Calculated properties

Task: estimate the GGA-PBEsol result for an O atom occupying a C lattice site in CNb2S MAX phase (1 in 8).
Answer: lattice constant a 3.236 Å, lattice constant c 11.73 Å, mean distance from the doped site to its 6 nearest neighbours 2.397 Å and change in volume per atom -0.379 %

Q: What does GGA-PBEsol give for Ta2O5 (Cmmm)?
A: The lattice constant a is 3.849 Å, the lattice constant b is 13.01 Å, the lattice constant c is 3.868 Å, the density is 7.575 g/cm³, the mean distance to the nearest neighbour is 1.937 Å and the shortest distance between two atoms is 1.904 Å.
When Ta2O5 (orthorhombic) is measured, the density is 8 g/cm³.

Q: What does r²SCAN give for an Al atom occupying a Zn lattice site (4-fold site) in O8Sn3Zn2 (P63mc) (1 in 4)?
A: The lattice constant a is 6.280 Å, the lattice constant c is 9.320 Å, the mean distance from the doped site to its 4 nearest neighbours is 1.853 Å and the change in volume per atom is 0.631 %.

Q: What does r²SCAN give for a Ta atom occupying a W lattice site in MoN3W2 (R32) (12.5% Ta)?
A: The lattice constant a is 4.966 Å, the lattice constant c is 8.598 Å, the mean distance from the doped site to its 6 nearest neighbours is 2.183 Å and the change in volume per atom is 0.521 %.